Calculated properties

[r2SCAN] interstitial O in amorphous In-Ga oxide (In:Ga = 2:1), charge -1, with O bonded to Ga at 2.00 Å, In at 2.12 Å, In at 2.15 Å (remark: a learned potential made the glass): QTAIM charge of that O atom = -1.06 e
[r2SCAN] interstitial O in amorphous In-Ga-Zn oxide (In:Ga:Zn = 1:4:1), charge -1, with O bonded to In at 2.17 Å, In at 2.28 Å (remark: a learned potential made the glass): QTAIM charge of that O atom = -0.86 e
[r2SCAN] interstitial oxygen in amorphous indium gallium zinc oxide (In:Ga:Zn = 10:1:1), in the -1 charge state, where oxygen bonds to indium atoms at 2.23, 2.26 and 2.26 Å (remark: a learned potential made the glass): QTAIM charge of that O atom = -0.89 e
[r2SCAN] interstitial oxygen in amorphous InGaZnO4 quenched at 270 K/ps, defect with q = -1, O coordination: 2 × Ga (1.79, 1.85 Å) + 1 × In (2.28 Å) (remark: a learned potential made the glass): QTAIM charge of that O atom = -1.30 e
[r2SCAN] interstitial O in amorphous In-Ga-Zn oxide (In:Ga:Zn = 2:1:3), charge -1, with O bonded to Zn at 2.04 Å, Zn at 2.17 Å, Zn at 2.29 Å (remark: a learned potential made the glass; a lower form of another sort isn't counted): QTAIM charge of that O atom = -0.82 e
[r2SCAN] interstitial oxygen in amorphous indium gallium zinc oxide (In:Ga:Zn = 2:1:1), in the -1 charge state, where oxygen bonds to indium atoms at 2.13, 2.16 and 2.25 Å (remark: a learned potential made the glass): QTAIM charge of that O atom = -0.98 e
[r2SCAN] interstitial O in amorphous In-Ga-Zn oxide (In:Ga:Zn = 1:1:4), charge -1, with O bonded to Zn at 1.98 Å, Zn at 2.04 Å, Zn at 2.15 Å, Zn at 2.17 Å (remark: a learned potential made the glass): QTAIM charge of that O atom = -1.09 e
[r2SCAN] interstitial oxygen in amorphous indium gallium zinc oxide (In:Ga:Zn = 1:3:6), charge state -1, O–Ga bond length 1.80 Å, O–Zn bond lengths 1.95 and 1.97 Å (remark: a learned potential made the glass; a lower form of another sort isn't counted): QTAIM charge of that O atom = -1.05 e
[r2SCAN] interstitial O in amorphous Ga-Zn oxide (Ga:Zn = 1:2), charge -1, with O bonded to Zn at 1.96 Å, Zn at 1.98 Å, Zn at 2.06 Å (remark: a learned potential made the glass): QTAIM charge of that O atom = -0.88 e
[r2SCAN] O_i in a-In-Ga-O (In:Ga = 1:2), charge state -1, O–Ga bond length 1.96 Å, O–In bond lengths 2.14 and 2.31 Å (remark: a learned potential made the glass): QTAIM charge of that O atom = -1.00 e